DFT results

Within HSE06, rock-salt CsH is found to have a theoretical direct gap E_g^dir of 3.22 eV. When CsH (Fm-3m) is measured, the band gap is 4.4 eV (at zero pressure).
Within r2SCAN+rVV10, CaCl₂SeSr [P3m1] is found to have a STH binding energy of 0.33 eV, a depth of the hole polaron level of 1.26 eV and a hole polaron hopping barrier of 0.02 eV.
tetrarooseveltite (AsBiO₄) was studied in r2SCAN+D4, where its theoretical E_gap equals 3.57 eV.
HfPd₃ [Pm3̄m] was studied in r2SCAN, where its magnetic moment per atom equals 0.00 μB per atom.
Cr₂Na₆O₉ [Fm3̄m] was studied in r2SCAN, where its formation energy per atom equals -1.95 eV/atom.
Within r2SCAN, F₇ScZr [P1] is found to have a mass per unit volume of 3.76 g/cc and an atomization energy per atom of 5.87 eV/atom.
Within HSE (25% exact exchange in Si, 33% in Ge) defect energies with mass action, germanium (dopant: gallium, concentration: 10^20.33 atoms/cm³, growth temperature: 900 °C) is found to have a log₁₀ of the hole density in cm⁻³ of 20.33 and a supersaturation expressed as a chemical potential difference of -0.309 eV.
Within r2SCAN, a Ba₂IrOsPa₆(111) slab [Fm3̄m] is found to have a work function Φ of 2.99 eV.
Zr on nitride planes Al·Al·Al·Al·Al·Al·Al·Ga·Ga·Ga on GaN at +0.5% strain, In in channel plane 2 was studied in PBE (remark: planes in order from the GaN), where its sheet electron density equals 18.3 10¹²/cm², its average potential barrier height equals 1.48 eV, its buckling height of the least buckled nitride plane equals 0.57 Å, its depth of the confined electron gas equals 3.86 Å and its subband level spacing ΔE_sub equals 0.770 eV.
Within r2SCAN, Mo₃Sb [Pm3̄n] is found to have a theoretical E_gap of 0.00 eV.
MgAl2Se2S2 [R-3m] was studied in r2SCAN+rVV10, where its formation energy per atom equals -1.17 eV/atom.
a BiBr₃(001) slab [C2/m] was studied in r2SCAN+D4, where its valence band maximum below the vacuum level equals 7.39 eV.
Within r2SCAN, O₅SbTa [P1̄] is found to have a magnetic moment per atom of 0.00 μB per atom.
CaGe₂Ir₂ [I4/mmm] was studied in r2SCAN+rVV10, where its atomic volume equals 17.7 Å³ per atom.
Within HSE06, Br₄NbOTl [C2] is found to have a theoretical direct gap E_g^dir of 2.10 eV.
Within r2SCAN, BaErFO₂ [Pnma] is found to have an atomic volume of 16.6 Å³ per atom.